{"formula": "AFE Pbca Hf0.5Zr0.5O2 containing substitutional N (3.12% of anion sites) and compensating O vacancies (1.56% of O sites)", "case": "Hf16Zr16O61N2 SQS supercell, one configuration, matched to the polar phase's (001) plane at 0% biaxial strain, own lowest-energy orientation", "xc": "r²SCAN+rVV10", "effective coordination number of N": 3.8, "mean bond length of N [Å]": 2.126}